Calculated properties

Task: estimate the HISS result for a (110)-oriented surface of tetragonal BaBiCu (I41md) (6.6-Å-thick slab).
Answer: calculated smallest direct gap 1.127 eV

Task: estimate the r2SCAN result for tetragonal AgAuBaGe2 (I-4m2).
Answer: lattice constant a 4.629 Å, lattice constant c 10.66 Å, density 8.545 g/cm³, mean distance to the nearest neighbour 2.810 Å and shortest distance between two atoms 2.573 Å

Q: What does HLE17 give for a neutral Hf antisite on the Sn site (HfSn) in hexagonal AsHf4N2Sn (P-6m2) (calculated in a cell of 32 atoms) (remark: doubtful)?
A: The density of states within about 0.4 eV of the Fermi level is 0.427 states/eV per atom.

Q: What does LDA give for tetragonal CoGaGe (P4/nmm) (remark: doubtful)?
A: The lowest optical phonon at the zone centre (negative if imaginary) is 111.8 cm⁻¹.